Calculated properties

Q: What does G0W0+BSE give for CaV2O6 (space group C2/m)?
A: The E_b (lowest direct exciton) is 2.078 eV, the energy of the first bright exciton is 3.024 eV and the refractive index n at 589 nm with electron-hole interaction is 1.987.